Calculated properties

L12 PtNi3 (space group Pm-3m), V substituting for Ni, 1 in 24; r²SCAN (remark: doubtful: two programs disagree under PBEsol); net spin moment of the cell 19.01 μB
KLaTi2O6 (space group P4/mmm), N substituting for O (site 2 of 3), 8.33% N; r²SCAN; net spin moment of the cell 1 μB; largest spin moment on one atom 0.540 μB
AgAlSiS4 (space group I-4), Zn-on-Al substitution, 1 out of 5; r²SCAN; net spin moment of the cell 0.998 μB; largest spin moment on one atom 0.056 μB
ZrSe2 (space group Pca2_1), Cl-on-Se substitution (4-fold site), 1 out of 16; PBEsol (remark: doubtful); net spin moment of the cell 0.003 μB; largest spin moment on one atom 0.001 μB